When AgSb₃S₆ in P1̄, No. 2 (on the lattice of AgBi3S6) is calculated with r2SCAN meta-GGA, the lowest optical phonon frequency at Γ (imaginary shown as negative) is -51.41 cm^-1.
When Ta₃Mo₃Al₂C₄ in P3m1, No. 156 is calculated with DFT (PBEsol), the lowest optical phonon frequency at Γ (imaginary shown as negative) is 52.45 cm^-1.
When HfWGeSi3 in P4mm is calculated with DFT (PBEsol), the lowest optical phonon frequency at Γ (imaginary shown as negative) is 127.0 cm^-1, the phonon contribution to the basal-plane electrical resistivity at room temperature is 16.40 micro-ohm cm, the c-axis ρe-ph at room temperature is 32.08 micro-ohm cm, the electron-phonon coupling constant λ is 0.425 and the average distance an electron travels between collisions at room temperature is 10.78 nm.
When LiCuInAlTe4 in I-4 (+1% uniaxial strain along [110]) is calculated with r2SCAN meta-GGA, the lowest optical phonon frequency at Γ (imaginary shown as negative) is 52.30 cm^-1, the average high-frequency dielectric constant is 7.753 and the directionally averaged long-wavelength refractive index is 2.784.
We ran HSE06 hybrid DFT on Ca₂SnF₈ in C2/m, No. 12 and found that its lowest optical phonon frequency at Γ (imaginary shown as negative) is 101.1 cm^-1.
When Fe2Co in P-3m1 (+3% biaxial strain in the (0001) plane, other dimensions held) is calculated with DFT (PBEsol), the lowest optical phonon frequency at Γ (imaginary shown as negative) is 189.9 cm^-1.
We ran PET-OMAD-S (machine-learned potential) on Ta6C5 in C2/m and found that its lowest optical phonon frequency at Γ (imaginary shown as negative) is 123.8 cm^-1.
When ordered Cd₀.₈Zn₀.₂Te in I4̄m2, No. 119 is calculated with Stillinger-Weber (force field), the lowest optical phonon frequency at Γ (imaginary shown as negative) is 37.96 cm^-1.
We ran rev-vdW-DF2 on SiS2-type BeI₂ and found that its lowest optical phonon frequency at Γ (imaginary shown as negative) is 45.84 cm^-1, its directionally averaged lattice thermal conductivity κL at room temperature is 1.541 W/(m·K) and its average lattice thermal conductivity of the isotopically pure crystal at room temperature is 1.541 W/(m·K).
When MgLi2SiSe4 in Pmn21 is calculated with DFT (PBEsol), the lowest optical phonon frequency at Γ (imaginary shown as negative) is 44.02 cm^-1, the average high-frequency dielectric constant is 5.000 and the directionally averaged long-wavelength refractive index is 2.236.
When Mg5S4Se in R3m is calculated with SevenNet-l3i5 (machine-learned potential), the lowest optical phonon frequency at Γ (imaginary shown as negative) is 42.10 cm^-1.
We ran r2SCAN meta-GGA on AgInTe2 in I-42d (at 0.5 GPa) and found that its lowest optical phonon frequency at Γ (imaginary shown as negative) is 27.64 cm^-1.
When CoAsTe in Pmn2₁, No. 31 is calculated with SevenNet-0 (machine-learned potential), the lowest optical phonon frequency at Γ (imaginary shown as negative) is 66.54 cm^-1.
We ran optB88-vdW on 2H-WSe2 in P63/mmc (+3.6% shear strain between [11-20] and [1-100]) and found that its lowest optical phonon frequency at Γ (imaginary shown as negative) is 21.36 cm^-1.
When ordered Ga₀.₇₅Al₀.₂₅As₀.₂₅Sb₀.₇₅ in Pmm2, No. 25 (+1.2% biaxial strain in the (100) plane) is calculated with SevenNet-0 (machine-learned potential), the lowest optical phonon frequency at Γ (imaginary shown as negative) is 50.57 cm^-1.
We ran r2SCAN meta-GGA on stannite-type Ag₂ZnSnS₄ (-1% biaxial strain in the (110) plane) and found that its lowest optical phonon frequency at Γ (imaginary shown as negative) is 42.73 cm^-1.
We ran rev-vdW-DF2 on Hf2TaAl in P4/mmm and found that its lowest optical phonon frequency at Γ (imaginary shown as negative) is 117.5 cm^-1.
When KNaCdSe2 in I-4m2 (on the lattice of KNaCdTe2) is calculated with r2SCAN meta-GGA, the lowest optical phonon frequency at Γ (imaginary shown as negative) is -42.68 cm^-1, the average high-frequency dielectric constant is 4.435 and the directionally averaged long-wavelength refractive index is 2.106.
When WGe2 in I4/mmm (+2% biaxial strain in the (001) plane, other dimensions held) is calculated with HSE06 hybrid DFT, the lowest optical phonon frequency at Γ (imaginary shown as negative) is 146.9 cm^-1.
When BaNiF₆ in R3̄m, No. 166 is calculated with DFT (PBEsol), the lowest optical phonon frequency at Γ (imaginary shown as negative) is -34.93 cm^-1, the average high-frequency dielectric constant is 3.180, the directionally averaged long-wavelength refractive index is 1.783 and the optical birefringence (extraordinary minus ordinary) is 0.066.
When TaMo₅ in Cmmm, No. 65 (+1% biaxial strain in the (001) plane) is calculated with DFT (PBEsol), the lowest optical phonon frequency at Γ (imaginary shown as negative) is 160.9 cm^-1.
We ran SevenNet-0 (machine-learned potential) on La₅TiIn₂N₂ in I4/mmm, No. 139 and found that its lowest optical phonon frequency at Γ (imaginary shown as negative) is -62.92 cm^-1.
We ran r2SCAN meta-GGA on La₂Au₃Ga in Pmm2, No. 25 and found that its lowest optical phonon frequency at Γ (imaginary shown as negative) is 53.36 cm^-1.
We ran PET-MAD-S 1.6 (machine-learned potential) on CsAuF₅ in C2/m, No. 12 and found that its lowest optical phonon frequency at Γ (imaginary shown as negative) is 69.54 cm^-1.
When ordered Ga₀.₇₅Al₀.₂₅P₀.₂₅As₀.₇₅ in R3m, No. 160 is calculated with GFN1-xTB (tight binding), the lowest optical phonon frequency at Γ (imaginary shown as negative) is 41.02 cm^-1.
When YMgGa in P63mc (at 4 GPa) is calculated with HSE06 hybrid DFT, the lowest optical phonon frequency at Γ (imaginary shown as negative) is 63.42 cm^-1.
We ran PET-MAD-S 1.6 (machine-learned potential) on ScPt2Cu in I4/mmm and found that its lowest optical phonon frequency at Γ (imaginary shown as negative) is 99.67 cm^-1.
When ZnCrF6 in R-3 (-1.2% uniaxial strain along [0001]) is calculated with r2SCAN meta-GGA, the lowest optical phonon frequency at Γ (imaginary shown as negative) is 125.1 cm^-1.
We ran HSE06 hybrid DFT on TiCd₂Sn in P4/mmm, No. 123 and found that its lowest optical phonon frequency at Γ (imaginary shown as negative) is 92.01 cm^-1.
When Bi3InS6 in R3m (+4.5% biaxial strain in the (0001) plane) is calculated with r²SCAN+D3(BJ), the lowest optical phonon frequency at Γ (imaginary shown as negative) is 17.13 cm^-1.
We ran PET-OMat-S (machine-learned potential) on In₃Se₂S₂ in C2/m, No. 12 (-4.5% biaxial strain in the (001) plane) and found that its lowest optical phonon frequency at Γ (imaginary shown as negative) is 52.50 cm^-1.
When CsCo2P2 in I4/mmm (-1.6% uniaxial strain along [001]) is calculated with PET-OMat-S (machine-learned potential), the lowest optical phonon frequency at Γ (imaginary shown as negative) is 70.97 cm^-1.